## RbMnSe2 (I-4m2)
HSE06 results
DOS within ~0.2 eV of EF: 0.233 states/eV per atom
spin polarization near the Fermi level: 100 %
largest atomic spin magnetic moment: 4.218 Bohr magnetons

## SnGe3C6 (I-4m2)
TPSS results
DOS within ~0.2 eV of EF: 0.107 states/eV per atom

## PtBi2SnO6 (R3)
MGGAC results
DOS within ~0.2 eV of EF: 0.485 states/eV per atom

## Pt7Fe2 (P-31m), +1.5% uniaxial strain along [0001]
LDA results
DOS within ~0.2 eV of EF: 1.020 states/eV per atom
spin polarization near the Fermi level: -22.24 %
largest atomic spin magnetic moment: 3.034 Bohr magnetons

## ScTe2 (Immm), +1.5% uniaxial strain along [010], other dimensions held
LDA results
DOS within ~0.2 eV of EF: 0.355 states/eV per atom

## B1 InP
LDA results
DOS within ~0.2 eV of EF: 0.520 states/eV per atom
average Fermi velocity: 7.717 10⁵ m/s

## ZnRh2Nb (I4/mmm), +1.8% shear strain between [001] and [110]
LDA results
DOS within ~0.2 eV of EF: 0.379 states/eV per atom
average Fermi velocity: 5.528 10⁵ m/s

## Pb2TiLiO6 (R3)
r2SCAN results
DOS within ~0.2 eV of EF: 0.274 states/eV per atom

## Sc3Zn5 (Cmmm)
PBEsol results
DOS within ~0.2 eV of EF: 0.496 states/eV per atom
Voigt–Reuss–Hill shear modulus: 41.84 GPa
VRH Young's modulus: 107.6 GPa
νH: 0.286
longitudinal sound velocity vl (polycrystalline): 4.970 km s⁻¹
transverse sound velocity vt of the polycrystalline aggregate: 2.719 km s⁻¹

## purple plague (Al2Au), +4.5% shear strain between [001] and [110]
AM05 results
DOS within ~0.2 eV of EF: 0.302 states/eV per atom
average Fermi velocity: 10.62 10⁵ m/s

## Sn4Pd (Ccce)
PBEsol results
remark: doubtful
DOS within ~0.2 eV of EF: 0.395 states/eV per atom

## V2MoS4Se2 (P3m1)
rev-vdW-DF2 results
DOS within ~0.2 eV of EF: 0.489 states/eV per atom
spin polarization near the Fermi level: -38.01 %
largest atomic spin magnetic moment: 0.726 Bohr magnetons

## AuSi4Sb2 (C2/m)
optB88-vdW results
DOS within ~0.2 eV of EF: 0.315 states/eV per atom

## NiPdMn2Sb2 (R3m)
WC results
DOS within ~0.2 eV of EF: 0.262 states/eV per atom
spin polarization near the Fermi level: 82.25 %
largest atomic spin magnetic moment: 3.702 Bohr magnetons

## CuAgSeO4 (I-4), on the lattice of AgCuSO4
PBEsol results
DOS within ~0.2 eV of EF: 0.207 states/eV per atom

## CoHfSi (R-3m), on the lattice of VCoSi
PBEsol results
DOS within ~0.2 eV of EF: 0.392 states/eV per atom
Voigt–Reuss–Hill shear modulus: 90.82 GPa
VRH Young's modulus: 248.4 GPa
elastic modulus C11: 417.4 GPa
elastic modulus C12: 264.7 GPa
elastic modulus C13: 270.0 GPa

## NbTaS4 (R3m)
HSE06+D3(BJ) results
DOS within ~0.2 eV of EF: 0.450 states/eV per atom

## Pt2CoSc3 (P4/mmm)
MGGAC results
DOS within ~0.2 eV of EF: 0.400 states/eV per atom
spin polarization near the Fermi level: 28.88 %
largest atomic spin magnetic moment: 1.460 Bohr magnetons

## Pd4NiPt5 (P4/mmm), on the lattice of Pt5NiCu4
PBEsol results
DOS within ~0.2 eV of EF: 1.492 states/eV per atom
spin polarization near the Fermi level: -1.44 %
largest atomic spin magnetic moment: 0.221 Bohr magnetons

## W2Zr2N3 (C2/m), +1.6% uniaxial strain along [100]
WC results
DOS within ~0.2 eV of EF: 0.253 states/eV per atom

## Co4Ag (I4/m), -3% biaxial strain in the (001) plane
r2SCAN results
DOS within ~0.2 eV of EF: 0.805 states/eV per atom
spin polarization near the Fermi level: -69.20 %
largest atomic spin magnetic moment: 1.873 Bohr magnetons

## Pd (Fm-3m), +0.75% biaxial strain in the (111) plane
LAK results
DOS within ~0.2 eV of EF: 2.349 states/eV per atom
average Fermi velocity: 2.572 10⁵ m/s
E_strained − E_unstrained: 1.062 meV/atom
average in-plane stress (σxx + σyy)/2 (tensile > 0): 1.280 GPa

## Pd2B (Pnnm), +2.25% biaxial strain in the (001) plane, other dimensions held
GAM results
DOS within ~0.2 eV of EF: 0.296 states/eV per atom

## Li8Ga (I4/mmm)
r2SCAN results
remark: doubtful
DOS within ~0.2 eV of EF: 0.370 states/eV per atom

## Co3Fe2Mn5 (P4/mmm)
SOGGA results
remark: doubtful: the average over energy may be far from the value at the Fermi level itself, and can even change the other way
DOS within ~0.2 eV of EF: 0.966 states/eV per atom

## InAlAsSb (P4/mmm), on the lattice of InGaAsSb
r2SCAN results
DOS within ~0.2 eV of EF: 0.568 states/eV per atom
average Fermi velocity: 6.867 10⁵ m/s

## Ti4W5 (P-3m1), +1% biaxial strain in the (10-10) plane
HSE03 results
DOS within ~0.2 eV of EF: 1.017 states/eV per atom
E_strained − E_unstrained: 3.087 meV/atom
average in-plane stress (σxx + σyy)/2 (tensile > 0): 2.972 GPa

## Sn2TiS2Te2Se2 (C2/m)
r2SCAN+D3(BJ) results
remark: doubtful
DOS within ~0.2 eV of EF: 0.215 states/eV per atom

## AlPt2Lu (Fm-3m)
LDA results
DOS within ~0.2 eV of EF: 0.430 states/eV per atom
average Fermi velocity: 8.174 10⁵ m/s

## MgSn3N (Pm-3m)
PBEsol results
DOS within ~0.2 eV of EF: 0.864 states/eV per atom
elastic modulus C11: 57.07 GPa
elastic modulus C12: 67.62 GPa
elastic modulus C44: -2.86 GPa

## AgBr4 (C2/m)
r2SCAN+D3(BJ) results
remark: doubtful
DOS within ~0.2 eV of EF: 0.482 states/eV per atom

## Ni2Sn3 (P-3m1)
r2SCAN results
DOS within ~0.2 eV of EF: 0.508 states/eV per atom